Computed values

[DFT (PBE)] Al2AgNiRu (I4mm) (remark: doubtful: it includes the strain energy of another functional's geometry): enthalpy of formation = -0.40 eV/atom
[hybrid DFT (HSE06)] AlIn2As2Sb (11-20) surface (P3m1), 8.6 Å film: electron affinity χ = 3.73 eV
[DFT (PBE)] Ti3NbAl2C2 (P3m1), S substituting for C (next to 3 Nb and 3 Ti), 1 in 8: lattice parameter a = 3.103 Å, lattice constant c = 13.88 Å, average of the 6 shortest interatomic distances from the doping site = 2.297 Å, relative change in volume per atom = 2.329 %
[optB88-vdW] ordered Mg0.5Zn0.5O (P3m1), neutral vacancy on the magnesium sublattice (site 1 of 3), 36-atom cell (remark: doubtful: the moment doesn't fit the electron count, so bands are partly filled on this k-mesh): M_tot per cell = 1.744 Bohr magnetons, largest single-site spin moment (m_max) = 0.450 Bohr magnetons
[SevenNet-0+D3(BJ) (machine-learned potential)] GaIn4As2Sb3 (010) surface (Cm), 4.4 Å film: surface energy σ = 0.47 J m⁻²
[DFT (PBE)] Ta2O5 (010) surface (Pmmn), 19.7 Å film: calculated band gap = 1.07 eV [experiment: bulk Ta2O5 (phase not stated): band gap = 3.9 eV]
[HSE03] ordered MgCl1.5Br0.5 (11-20) surface (P-6m2), 8.6 Å film: ionization potential = 7.36 eV
[RPBE] beta-Ga2O3 (100) surface, 6.1 Å film: ionization potential = 6.89 eV
[r2SCAN+D3(BJ)] Si3CGe2 (I-4m2), antimony substitutional on germanium, 25% Sb: near-Fermi-level density of states (DOS, window half-width ≈ 0.4 eV) = 0.185 states/eV per atom
[HSE06@PBE] ordered Mg0.25Cd0.75S (010) surface (P2_1/m), 7.6 Å film: electron affinity χ = 4.36 eV
[PBE+D3(BJ)] SnTiS4 (C2/m): lattice parameter a = 12.65 Å, cell parameter along the b axis = 3.523 Å, lattice constant c = 6.244 Å, density = 4.002 g/cm³, avg. NN distance r_NN = 2.468 Å, lattice angle β of the conventional cell = 118.5 deg
[DFT (PBEsol)] Sb, film with its surfaces parallel to the (11-20) planes, about 11 Å thick, with As for the outermost Sb (remark: doubtful: the gap is so narrow that the bands may be crossed or inverted): calculated lowest direct bandgap = 0.159 eV
[DFT (PBEsol)] Hf3C2N (100) surface (C2/m), 13.7 Å film: surface energy σ = 1.79 J m⁻²
[DFT (PBE)] NiSi, film with its surfaces parallel to the (100) planes, about 8 Å thick, with Ge for the outermost Si: near-Fermi-level density of states (DOS, window half-width ≈ 0.2 eV) = 0.558 states/eV per atom
[DFT (PBE)] ordered Zr1.5Ti0.5N (Amm2): lattice parameter a = 3.243 Å, cell parameter along the b axis = 7.679 Å, lattice constant c = 7.353 Å, density = 6.341 g/cm³, avg. NN distance r_NN = 2.190 Å, shortest interatomic distance = 2.112 Å
[DFT (PBE)] AgYF4 (R-3m), neutral vacancy on the yttrium sublattice, 24-atom cell (remark: doubtful): M_tot per cell = 3 Bohr magnetons, largest single-site spin moment (m_max) = 0.668 Bohr magnetons
[HSE06+D3(BJ)-ATM] ordered Hf0.75Ti0.25O2 (I-42m), neutral hydrogen interstitial, 24-atom cell: calculated maximum gap around the Fermi energy = 3.605 eV, calculated energy of the lowest unoccupied state relative to the highest occupied state = 0.567 eV, M_tot per cell = 1 Bohr magnetons, largest single-site spin moment (m_max) = 0.637 Bohr magnetons
[DFT (PBEsol)] geikielite (TiMgO3) (R-3): lattice parameter a = 5.050 Å, lattice constant c = 13.85 Å, density = 3.913 g/cm³, avg. NN distance r_NN = 1.901 Å, avg. distance from Mg to its 6 NNs = 2.098 Å [experiment: a = 5.054, c = 13.905 Å (geikielite, powder, 298 K, after cooling from 890 C, X-ray diffraction), density = 3.91 g/cm³ (hexagonal)]
[r2SCAN+D3(BJ)-ATM] Bi2TeI (R-3m), phosphorus substitutional on tellurium, 1 in 8: substitution energy E_sub = 1.01 eV
[PET-OMat-S (machine-learned potential)] Heusler NiCo2Ge (Fm-3m) (remark: without LO-TO splitting): highest optical phonon frequency at Γ = 254 1/cm
[revTPSS] Li3Sb (Pm-3m), neutral Li vacancy (site 1 of 2), 32-atom cell, Li-rich (remark: doubtful: it includes the strain energy of another functional's geometry): ΔE_f = 1.26 eV
[PET-OMAD-S (machine-learned potential)] AlGa2AsSb2 (11-20) surface (P3m1), 8.5 Å film: surface energy σ = 0.53 J m⁻²
[DFT (PBEsol)] Zr2CaBaO6 (P4/mmm): calculated band gap = 3.07 eV
[DFT (PBEsol)] ordered Zr0.5Ti0.5O2 (Pmc2_1): lattice parameter a = 3.854 Å, cell parameter along the b axis = 9.348 Å, lattice constant c = 6.127 Å
[DFT (PBE)] Ga3InSe2S2 (P3m1), neutral sulfur on the selenium site (site 1 of 2), 32-atom cell, from the pure elements (remark: doubtful: it includes the strain energy of another functional's geometry): ΔE_f = -0.17 eV
[HSEsol] ordered Sn0.25Si0.75 (11-20) surface (P3m1), 6.0 Å film, hydrogen-capped: calculated lowest direct bandgap = 3.006 eV
[DFT (PBE)] Sc2CdO4 (R3m) (remark: doubtful: it includes the strain energy of another functional's geometry): enthalpy of formation = -2.73 eV/atom
[DFT (LDA)] PbTi3 (0001) surface (P6_3/mmc), 7.1 Å film (remark: doubtful: it includes the strain energy of another functional's geometry): surface energy σ = 1.86 J m⁻²
[DFT (PBE)] Bi2LuO4Cl (P4/mmm), neutral bismuth on the lutetium site, 32-atom cell, from the pure elements: ΔE_f = 6.61 eV
[DFT (LDA)] Tl4GeSnF12 (P-3m1), neutral Cu interstitial, 36-atom cell, from the pure elements: ΔE_f = 3.31 eV
[DFT (LDA)] Zn3Cd2MgO6 (P3m1), neutral vacancy on the oxygen sublattice (site 2 of 6), 36-atom cell, from the pure elements (remark: doubtful: it includes the strain energy of another functional's geometry): ΔE_f = 3.99 eV
[r2SCAN+rVV10+SOC] orthorhombic PdSi (001) surface, 12.2 Å film (remark: doubtful: it includes the strain energy of another functional's geometry): surface energy σ = 1.97 J m⁻²